Computed values

Q: What does r2SCAN+rVV10 give for monoclinic NbPdS3 [P2_1/m]?
A: The magnetic moment per atom is 0.00 μB per atom.

Q: What does r2SCAN give for monoclinic O2ScSr [C2/c] (remark: the magnetic order is undecided)?
A: The magnetic moment per atom is 0.01 μB per atom.